With v2-sregTM, we obtain for the CeRuSi3(100) surface (space group I4mm) (t_film = 10.4 Å) an electronic density of states near the Fermi level (within about 0.2 eV) of 1.095 states/eV per atom. With r²SCAN+SOC, we obtain for the (110) surface of LaScAl2 (space group P4/mmm) (5.0 Å film) an electronic density of states near the Fermi level (within about 0.2 eV) of 0.773 states/eV per atom. With PBEsol+SOC, we obtain for a (001) thin film of ScGaAl (approximately 8 Å thick, indexed in the ordered unit cell, with In on the outermost Ga sites) an electronic density of states near the Fermi level (within about 0.2 eV) of 0.636 states/eV per atom. Calculations on a (100) thin film of ScAgGa (approximately 9 Å in thickness, {11-20}-oriented in the parent hexagonal frame, gold in place of the outermost silver) with HSE03 yield an electronic density of states near the Fermi level (within about 0.2 eV) of 0.533 states/eV per atom. With r2SCAN meta-GGA, we obtain for the Fe5Co4(110) surface (space group I4/mmm) (t_film = 11.9 Å) an electronic density of states near the Fermi level (within about 0.2 eV) of 0.532 states/eV per atom, a spin polarization near the Fermi level of -55.62 % and a largest on-site spin moment of 3.065 Bohr magnetons. With vdW-DF, we obtain for ScHfCuGa (space group F-43m) an electronic density of states near the Fermi level (within about 0.2 eV) of 1.028 states/eV per atom, an average band velocity magnitude at EF of 1.881 10⁵ m/s and a largest on-site spin moment of 0.000 Bohr magnetons. Calculations on the VCr(110) surface (space group Imma) (t_film = 5.8 Å) with DFT (PBEsol) yield an electronic density of states near the Fermi level (within about 0.2 eV) of 1.254 states/eV per atom. With optPBE-vdW, we obtain for the Pt2Pd8Bi(100) surface (space group C2/m) (t_film = 20.7 Å) an electronic density of states near the Fermi level (within about 0.2 eV) of 1.289 states/eV per atom. With r2SCAN meta-GGA, we obtain for Y3CoAl3Sn2 (space group P-62m) an electronic density of states near the Fermi level (within about 0.2 eV) of 0.329 states/eV per atom. Calculations on the Ag4Cu(001) surface (space group C2/c) (t_film = 9.2 Å) with DFT-LDA yield an electronic density of states near the Fermi level (within about 0.2 eV) of 0.304 states/eV per atom. With DFT (PBEsol), we obtain for the ErPd2In(110) surface (space group Fm-3m) (t_film = 4.7 Å) an electronic density of states near the Fermi level (within about 0.2 eV) of 2.205 states/eV per atom, a spin polarization near the Fermi level of -83.19 % and a largest on-site spin moment of 2.438 Bohr magnetons. With HSE06 hybrid DFT, we obtain for HfNbPd (space group P4/nmm) an electronic density of states near the Fermi level (within about 0.2 eV) of 0.635 states/eV per atom. Calculations on the IrPdZnSn(100) surface (space group I-4m2) (t_film = 10.3 Å) with r2SCAN meta-GGA yield an electronic density of states near the Fermi level (within about 0.2 eV) of 0.385 states/eV per atom. With HSE06 hybrid DFT, we obtain for the Ti2NiAl3(10-10) surface (space group P6_3/mmc) (t_film = 8.8 Å) an electronic density of states near the Fermi level (within about 0.2 eV) of 0.341 states/eV per atom, a spin polarization near the Fermi level of -28.87 % and a largest on-site spin moment of 1.181 Bohr magnetons. With r2SCAN meta-GGA, we obtain for the Ti5AlPb2(101) surface (space group I4/mcm) (t_film = 9.3 Å) an electronic density of states near the Fermi level (within about 0.2 eV) of 1.213 states/eV per atom. With r2SCAN meta-GGA, we obtain for Mg3VRh4 (space group R-3m) an electronic density of states near the Fermi level (within about 0.2 eV) of 0.437 states/eV per atom.